{"formula": "WMo2S6", "sg": "Cm", "case": "neutral S-on-Mo antisite, 36-atom cell, from the pure elements", "xc": "rev-vdW-DF2", "remark": "doubtful: it includes the strain energy of another functional's geometry", "formation energy E_f [eV]": 5.9}
{"formula": "triclinic BiSb5Se6Te3", "sg": "P1", "case": "neutral Se vacancy (site 4 of 6), 30-atom cell, chemical potentials of the pure elements", "xc": "PET-OMAD-S+D3(BJ) (machine-learned potential)", "formation energy E_f [eV]": 1.3}
{"formula": "trigonal Pt3TeS2Se3", "sg": "P3m1", "case": "neutral Se vacancy (site 3 of 3), 36-atom cell, chemical potentials of the pure elements", "xc": "HSE06+D3(BJ)", "remark": "doubtful: it includes the strain energy of another functional's geometry", "formation energy E_f [eV]": 2.6}
{"formula": "cubic GaSc3N", "sg": "Pm-3m", "case": "neutral N-on-Ga antisite defect, 35-atom cell, chemical potentials of the pure elements", "xc": "DFT-PBEsol", "formation energy E_f [eV]": 1.9}
{"formula": "orthorhombic AgCo3Nb2", "sg": "Ama2", "case": "neutral Nb-on-Ag antisite defect, 36-atom cell, chemical potentials of the pure elements", "xc": "DFT-HSE06", "remark": "doubtful: it includes the strain energy of another functional's geometry", "formation energy E_f [eV]": -12.5}
{"formula": "rhombohedral NbTi2CrN4", "sg": "R3m", "case": "neutral N vacancy (next to 6 Ti), 32-atom cell, chemical potentials of the pure elements", "xc": "SevenNet-l3i5 (machine-learned potential)", "formation energy E_f [eV]": 2.4}
{"formula": "orthorhombic Al3Ni2Co6Rh", "sg": "Fmmm", "case": "neutral Al-on-Co antisite defect (next to 4 Al, 4 Co and 4 Ni), 36-atom cell, chemical potentials of the pure elements", "xc": "DFT-PBEsol", "remark": "doubtful: it relaxed to a cell whose proportions differ from the given one's by over 8%", "formation energy E_f [eV]": -0.7}
{"formula": "rhombohedral Sn3Ca4GeN8", "sg": "R-3m", "case": "neutral He interstitial, 32-atom cell, chemical potentials of the pure elements", "xc": "DFT-PBEsol", "formation energy E_f [eV]": 2.1}
{"formula": "HfCu8In3", "sg": "P1", "case": "neutral Cu-on-In antisite (next to 12 Cu and 4 In), 36-atom cell, from the pure elements", "xc": "r²SCAN+SOC", "remark": "doubtful: it includes the strain energy of another functional's geometry", "formation energy E_f [eV]": 0.2}
{"formula": "monoclinic RhAgF4", "sg": "P21/c", "case": "neutral native F interstitial, 24-atom cell, chemical potentials of the pure elements", "xc": "SevenNet-l3i5 (machine-learned potential)", "formation energy E_f [eV]": -0.4}
{"formula": "tetragonal Pd6FeW", "sg": "P4/mmm", "case": "neutral W vacancy, 32-atom cell, chemical potentials of the pure elements", "xc": "vdW-DF2", "remark": "doubtful: it includes the strain energy of another functional's geometry", "formation energy E_f [eV]": -1.5}
{"formula": "tetragonal NiIr9Ru2", "sg": "P4/mmm", "case": "neutral Ni-on-Ru antisite defect, 48-atom cell, chemical potentials of the pure elements", "xc": "DFT-PBEsol", "formation energy E_f [eV]": 0.4}
{"formula": "Hf2TaSe3Te3", "sg": "P3m1", "case": "neutral Te interstitial, 36-atom cell, from the pure elements", "xc": "r²SCAN+D3(BJ)-ATM", "remark": "doubtful: it includes the strain energy of another functional's geometry", "formation energy E_f [eV]": 1.8}
{"formula": "In7NP6", "sg": "Imm2", "case": "neutral P vacancy (site 3 of 3), 28-atom cell, from the pure elements", "xc": "DFT-PBEsol", "formation energy E_f [eV]": 2.0}
{"formula": "Zn7S6Se", "sg": "Imm2", "case": "neutral Zn vacancy (site 2 of 4), 28-atom cell, from the pure elements", "xc": "DFT-PBEsol", "formation energy E_f [eV]": 4.1}
{"formula": "Ag4Al3", "sg": "R3", "case": "neutral H interstitial, 28-atom cell, Ag-rich", "xc": "DFT-HSE06", "remark": "doubtful: it includes the strain energy of another functional's geometry", "formation energy E_f [eV]": 0.9}
{"formula": "hexagonal Co6MgSbAs3", "sg": "P-6m2", "case": "neutral Mg-on-Co antisite defect (4-fold site), 33-atom cell, chemical potentials of the pure elements", "xc": "r²SCAN+rVV10", "remark": "doubtful: it includes the strain energy of another functional's geometry", "formation energy E_f [eV]": 0.7}
{"formula": "rhombohedral AlFe8Ti3", "sg": "R3m", "case": "neutral Ti vacancy (next to 12 Fe and 4 Ti), 36-atom cell, chemical potentials of the pure elements", "xc": "DFT-PBEsol", "remark": "doubtful", "formation energy E_f [eV]": 3.7}
{"formula": "GaAl2B3N6", "sg": "Pm", "case": "neutral B-on-Al antisite (site 1 of 2), 24-atom cell, from the pure elements", "xc": "PET-OMAD-S (machine-learned potential)", "formation energy E_f [eV]": 0.7}
{"formula": "tetragonal Ga3CuIr4La2", "sg": "P-4m2", "case": "neutral Ga-on-Ir antisite defect (site 1 of 3), 30-atom cell, chemical potentials of the pure elements", "xc": "DFT-PBEsol", "formation energy E_f [eV]": 0.5}
{"formula": "monoclinic iodine monochloride", "sg": "Cm", "case": "neutral Cl vacancy (1-fold site), 32-atom cell, I-rich growth conditions", "xc": "DFT (LDA)", "remark": "doubtful: it includes the strain energy of another functional's geometry", "formation energy E_f [eV]": 0.2}
{"formula": "Sc3Zn2Ga", "sg": "P4/mmm", "case": "neutral H interstitial, 24-atom cell, from the pure elements", "xc": "DFT-r2SCAN", "formation energy E_f [eV]": -0.2}
{"formula": "tetragonal Ru2YbGe2", "sg": "I4/mmm", "case": "neutral Yb vacancy, 25-atom cell, chemical potentials of the pure elements", "xc": "OFR2", "remark": "doubtful: it includes the strain energy of another functional's geometry", "formation energy E_f [eV]": 4.4}
{"formula": "trigonal CuNi3Ca2Si2", "sg": "P3m1", "case": "neutral N interstitial, 32-atom cell, chemical potentials of the pure elements", "xc": "vdW-DF2", "remark": "doubtful: it includes the strain energy of another functional's geometry", "formation energy E_f [eV]": -0.1}
{"formula": "orthorhombic AlLa2Si", "sg": "Amm2", "case": "neutral native Al interstitial, 48-atom cell, chemical potentials of the pure elements", "xc": "PET-OMAD-S (machine-learned potential)", "formation energy E_f [eV]": 0.8}
{"formula": "hexagonal Au2Sr2PAs", "sg": "P-6m2", "case": "neutral Au vacancy (next to 3 As), 24-atom cell, chemical potentials of the pure elements", "xc": "DFT-r2SCAN", "formation energy E_f [eV]": 0.7}
{"formula": "hexagonal InZnHf4N2", "sg": "P-6m2", "case": "neutral N vacancy, 32-atom cell, chemical potentials of the pure elements", "xc": "DFT (LDA)", "remark": "doubtful: it includes the strain energy of another functional's geometry", "formation energy E_f [eV]": 5.7}
{"formula": "monoclinic Sn6GeSi5", "sg": "Pm", "case": "neutral Sn vacancy (site 2 of 6), 24-atom cell, chemical potentials of the pure elements", "xc": "DFT-PBEsol", "formation energy E_f [eV]": 1.3}
{"formula": "rhombohedral SnAu2Mg4", "sg": "R-3m", "case": "neutral Mg-on-Au antisite defect, 28-atom cell, chemical potentials of the pure elements", "xc": "optB88-vdW", "remark": "doubtful: it includes the strain energy of another functional's geometry", "formation energy E_f [eV]": 1.8}
{"formula": "orthorhombic Ga3Lu5O", "sg": "Fmmm", "case": "neutral Ga vacancy (14-fold site), 36-atom cell, chemical potentials of the pure elements", "xc": "SevenNet-0 (machine-learned potential)", "formation energy E_f [eV]": 2.1}
{"formula": "Ga4Al4N7P", "sg": "Cm", "case": "neutral Ga-on-Al antisite (site 4 of 4), 32-atom cell, from the pure elements", "xc": "MACE-MPA-0 (machine-learned potential)", "formation energy E_f [eV]": 1.8}
{"formula": "Rh5CuAl4", "sg": "P4/mmm", "case": "neutral Al-on-Cu antisite, 40-atom cell, from the pure elements", "xc": "DFT-r2SCAN", "formation energy E_f [eV]": -2.6}